{"formula": "WMoSi4", "sg": "C2/m", "case": "+3% uniaxial strain along [001], other dimensions held", "xc": "PET-MAD-S 1.6 (machine-learned potential)", "strain energy per atom [meV/atom]": 13.37, "uniaxial stress (tension positive) [GPa]": 10.31}
{"formula": "TaO2F", "sg": "P4/mmm", "case": "uniaxial strain ∥ [001]: -3.6%", "xc": "DFT (PBE)", "strain energy per atom [meV/atom]": 24.14, "uniaxial stress (tension positive) [GPa]": -14.29}
{"formula": "2H-GaAs", "case": "[11-20], [1-100] shear strain component = +4.5%", "xc": "DFT (r2SCAN)", "strain energy per atom [meV/atom]": 6.432, "τ [GPa]": 2.196}
{"formula": "Y2ScIn3N6", "sg": "C2", "case": "+2.4% uniaxial strain along [001]", "xc": "DFT (PBEsol)", "strain energy per atom [meV/atom]": 5.811, "uniaxial stress (tension positive) [GPa]": 5.995}
{"formula": "CaGa2S4", "sg": "Cccm", "case": "-0.75% uniaxial strain along [100]", "xc": "DFT (PBEsol)", "strain energy per atom [meV/atom]": 0.498, "uniaxial stress (tension positive) [GPa]": -0.908}
{"formula": "In2GaAl3N6", "sg": "Cm", "case": "-1.6% uniaxial strain along [010]", "xc": "MACE-MPA-0 (machine-learned potential)", "strain energy per atom [meV/atom]": 2.435, "uniaxial stress (tension positive) [GPa]": -3.965}
{"formula": "MgZnO2", "sg": "P3m1", "case": "+2.4% biaxial strain in the (0001) plane", "xc": "DFT (PBE)", "strain energy per atom [meV/atom]": 8.100, "direction-averaged in-plane stress σip (positive for tension) [GPa]": 4.250}
{"formula": "zinc-blende Si0.5Ge0.5", "sg": "F-43m", "case": "+1.5% biaxial strain in (001), no Poisson relaxation", "xc": "SevenNet-0 (machine-learned potential)", "strain energy per atom [meV/atom]": 5.180, "direction-averaged in-plane stress σip (positive for tension) [GPa]": 2.448}
{"formula": "Y2CoAgBi2", "sg": "R3m", "case": "-2% biaxial strain in the (0001) plane", "xc": "DFT (PBEsol)", "strain energy per atom [meV/atom]": 9.004, "direction-averaged in-plane stress σip (positive for tension) [GPa]": -3.126}
{"formula": "CoNiAl2", "sg": "P4/mmm", "case": "+3% biaxial strain in the (001) plane", "xc": "EAM (force field)", "strain energy per atom [meV/atom]": 15.22, "direction-averaged in-plane stress σip (positive for tension) [GPa]": 7.103}
{"formula": "Ba3ZrTi2O9 (barium zirconium titanium oxide)", "sg": "Amm2", "case": "+2% biaxial strain in (001), no Poisson relaxation", "xc": "DFT (r2SCAN)", "strain energy per atom [meV/atom]": 11.98, "direction-averaged in-plane stress σip (positive for tension) [GPa]": 6.729}
{"formula": "monoclinic ZrO2", "case": "+1.5% [010] uniaxial strain, lateral dimensions fixed", "xc": "rigid-ion Morse (force field)", "strain energy per atom [meV/atom]": 4.221, "uniaxial stress (tension positive) [GPa]": 7.523}
{"formula": "Co3Zn2O8 (cobalt zinc oxide)", "sg": "P6_3mc", "case": "-1% equibiaxial strain in (0001)", "xc": "SevenNet-0+D3(BJ) (machine-learned potential)", "strain energy per atom [meV/atom]": 1.182, "direction-averaged in-plane stress σip (positive for tension) [GPa]": -1.974}
{"formula": "ordered In0.5Al0.5GaS3", "sg": "Cm", "case": "uniaxial strain ∥ [010]: -0.75%", "xc": "PET-OMat-S (machine-learned potential)", "strain energy per atom [meV/atom]": 0.402, "uniaxial stress (tension positive) [GPa]": -0.821}
{"formula": "InGa2P2As", "sg": "Imm2", "case": "+1.2% uniaxial strain along [100]", "xc": "DFT (PBEsol)", "strain energy per atom [meV/atom]": 1.026, "uniaxial stress (tension positive) [GPa]": 1.271}
{"formula": "Ru-Ir compound Ru4Ir3", "sg": "P3m1", "case": "uniaxial strain ∥ [11-20]: +0.75%", "xc": "CHGNet 0.3.0 (machine-learned potential)", "strain energy per atom [meV/atom]": 0.424, "uniaxial stress (tension positive) [GPa]": 1.297}